Simulation summary

## a free-standing (100) film of 6 cation layers cut from monoclinic (P21/c) ZrO2, at -3% biaxial strain, bare
r2SCAN+rVV10 results
remark: not checked against measurements
in-plane stress along the cell's 5.08 Å edge (of the equally strained bulk crystal, positive if tensile): -13.67 GPa
in-plane stress perpendicular to the cell's 5.08 Å edge (of the equally strained bulk crystal, positive if tensile): -7.59 GPa
in-plane shear stress magnitude along the cell's 5.08 Å edge (of the equally strained bulk crystal): 0.01 GPa
surface stress along the cell's 5.08 Å edge (positive if tensile): 2.05 N/m
surface stress perpendicular to the cell's 5.08 Å edge (positive if tensile): -1.31 N/m
magnitude of the shear surface stress along the cell's 5.08 Å edge: 0.01 N/m